[r2SCAN+rVV10//rev-vdW-DF2] TiI4 adsorbed on Al-terminated Al3Ti(110) precovered with 7.1 CH3 per nm², 1.4 nm² cell (remark: the same calculation in rev-vdW-DF2 missed its lab check on clean surfaces; the layer has a lower arrangement that the search missed; the search may have missed a lower arrangement of the layer; the layer is metastable): ΔE_ads (negative for stable adsorption) = -0.47 eV
[GGA-PBEsol] Ruddlesden–Popper (RP) compound Ba4Zr3O10, (001)-oriented film, -2% biaxial strain, Cmce (remark: not checked against measurements; the Ruddlesden-Popper cell can't hold tilts that may lower it): energy cost of straining the stress-free cell = 161.0 meV per formula unit, mean in-plane stress (positive for tension) = -4.9 GPa
[RPBE on r2SCAN+rVV10 geometries] MFM capacitor at V = 0 (film: Pca21 Hf0.5Zr0.5O2 (001), both electrodes: Mo (110)), 8 cation planes thick, ordered alloy, bcc Mo strained to fit the film, single domain, polarization counted from cubic fluorite, with Ge in place of all the outermost cations at its top interface, polarized away from the top interface (remark: not checked against measurements; an interface reacted; the film became distorted at an interface): internal electric field along the film normal (positive along the polarization) = -6.5 MV/cm
[DD-PBE0 on HSE06 geometries] baddeleyite-type HfO2, (Zr_Hf–O_i) defect complex, charge +1, spin 1/2, about C1 symmetry, nucleus: O with 1 O at 1.37 Å, 1 Zr at 2.18 Å and 2 Hf at 2.58 to 2.78 Å, part of the defect and with the most spin (remark: this charge is never the stable one): ¹⁷O Fermi contact term = -39.7 MHz, anisotropic ¹⁷O hyperfine coupling constant b (A∥ = a + 2b) = -101 MHz, Voronoi atomic spin population ρ = 0.543 electrons
[HSE] Mg3CdTe4 (P-43m), point defect Ge_Mg, alloy with an ordered atomic arrangement (remark: a further charge may be stable): maximum stable charge state, q_max = 2 e, lower limit of the stable charge states = 0.00 e
[HSE06-D3(BJ)//r2SCAN+rVV10] clean InSb(110), reaction As4(g) → As4* (adsorption of a growth species), 1.80 nm² cell (remark: not checked against measurements): adsorbate binding energy E_b (negative if bound) = -1.26 eV
[r2SCAN molecular dynamics] single WSe2 sheet, one impact of a neutral 15 eV Ar atom, incident along the normal, aimed at a point 0.1 Å from the highest W atom, on a line that passes 1.84 Å from Se at the top and 1.87 Å from Se at the top, slab at 0 K, at the moment of the greatest force on the projectile (remark: one trajectory, not a mean): force acting on the projectile = 16.5 eV/Å, projectile distance to the closest selenium atom = 2.15 Å, depth of the incident particle beneath the highest host atom (negative when above) = -0.89 Å, kinetic energy E_kin of the bombarding particle = 2.51 eV
[LDA on r2SCAN+rVV10 geometries] titanium substituting for gallium at the 180-degree domain wall on (21-30) in wurtzite GaN, an IDB* broken by a kink at every 2.5 cells, which steps forward by shifting these kinks along, carrying one defect of charge +1 on every 87 Å² of wall (remark: not checked against measurements; uncorrected for its images' field, which can attract the wall): domain-wall step barrier through the defect, easier direction = 0.875 eV, energy barrier for the domain wall to step through the defect in the harder direction = 0.878 eV, overall migration barrier of the domain wall past the defect in the easier direction = 1.355 eV, overall energy barrier for the domain wall to pass the defect, harder direction = 1.355 eV
[r2SCAN+rVV10//rev-vdW-DF2] CH3OH* dissociation to CH2OH* + H* on Cl/Rh(211) with 5.6 Cl atoms/nm², supercell area of 1.07 nm² (remark: the same calculation in rev-vdW-DF2 missed its lab check on clean surfaces' barriers; the barrier may be too high, as the path starts above the reactants' lowest state; the slab's lower magnetic state isn't used): E_a from the adsorbed reactant = 0.81 eV, reverse reaction barrier with respect to separately adsorbed products = 0.62 eV, change in transition-state energy from the clean surface, with both energies relative to the gas = 0.44 eV
[HSE] baddeleyite (ZrO2), (Sc_Zr–Y_Zr) defect complex, charge -1, spin 1/2, about C1 symmetry, nucleus: O with 2 Zr at 2.05 to 2.12 Å and 1 Sc at 2.08 Å, 2.8 Å from the atom with the most spin (remark: this charge is never the stable one): l = 1 component of the spin population in the atom's PAW sphere = 0.038 electrons
[TASK on r2SCAN geometries] F-doped MgZnO2 (Pmc2₁), 3.12% F_O, 1.3×10²¹ cm⁻³, ordered alloy, periodic array of neutral dopants, site beside 2 Mg and 2 Zn, at the undoped r2SCAN lattice, site symmetry m, no spin-orbit coupling (remark: not checked against measurements; another form is close in energy, and other methods may prefer it): Fermi level relative to the conduction band minimum = 0.996 eV
[HSE] tetragonal SrTiO3 (I4/mcm), Tc on Ti's site, charge 0, spin 3/2, about C1 symmetry, nucleus: Tc with 6 O at 1.97 to 2.00 Å, part of the defect and with the most spin (remark: transition-metal guests' couplings missed their lab check; some of the distortion may be the host's own; the orbital term is left out, and may be large): principal value of A(⁹⁹Tc) smallest in magnitude = -329 MHz, ⁹⁹Tc principal hyperfine coupling constant of intermediate magnitude = -330 MHz, ⁹⁹Tc HFC tensor principal component (largest in magnitude) = -330 MHz, core-polarization correction to a_iso(⁹⁹Tc) = -74.2 MHz
[RPBE on r2SCAN geometries] Al (Fm-3m), vacancy-mediated lithium diffusion, substitutional on the Al site, paired with V_Al (remark: the same calculation in r2SCAN missed its lab check on differences between solutes): activation energy for diffusion including vacancy formation, thermal equilibrium vacancies = 1.23 eV, extrinsic diffusion activation energy (fixed vacancy concentration) = 0.68 eV
[r2SCAN+rVV10 with HSE06 band edges + a hydrogenic model with r2SCAN's band mass] galena (PbS) (Fm-3m), interstitial Al, in the growth that favours it most, with chemical potentials relative to the elements of -1.29 eV for Al (remark: a lower state may be missing; not checked against measurements): E_f(q = +2, E_F = E_VBM) = 0.78 eV, E_f(q = +1, E_F = E_VBM) = 1.57 eV, E_f(q = 0, E_F = E_VBM) = 2.38 eV
[PBEsol on HSE06 geometries] Al2O3 on GaAs(001) with Ga termination, Ga dangling bond (backed by two As and one O) with added Cl (charge 0; 0.2 Å into the GaAs from the interface; nearest its centre are Cl at 1.1 Å, Ga at 1.1 Å and O at 2.4 Å) in a stack (remark: atoms' shifts narrowly missed their lab check; one small model of the interface): initial-state O 1s core-electron binding energy shift (ΔCEBE) induced by the defect on one atom lying 3.6 Å from its centre, the lower in value of 2 classes at that radius = -0.27 eV, initial-state ΔBE(O 1s) due to the defect (single atom, higher ΔBE of 2 site types 3.6 Å from defect center) = -0.08 eV, defect-induced Ga 2p core-level binding-energy shift without final-state effects, for an individual atom 3.7 Å from the defect centre = -0.02 eV, average initial-state Al 2p BE shift due to the defect for 2 atoms 3.9 Å from its center = -0.04 eV, defect-induced O 1s core-level binding-energy shift without final-state effects, for an individual atom 3.9 Å from the defect centre = 0.01 eV, defect-induced Al 2p core-level binding-energy shift without final-state effects, for an individual atom 4.0 Å from the defect centre = -0.02 eV
[LAK on r2SCAN geometries] amorphous In-Ga-Zn-O (In:Ga:Zn = 2:3:1), In atom (bonded to 6 O; 3.44 Å from the defect) at interstitial H (charge +1; as a hydroxyl; nearest metals Ga at 2.4 Å, Ga at 2.5 Å, Ga at 2.9 Å, Ga at 2.9 Å and In at 3.4 Å) (remark: such values missed their lab check, which had only other elements; a learned potential made the glass): ¹¹⁵In quadrupolar coupling constant C_Q = 232 MHz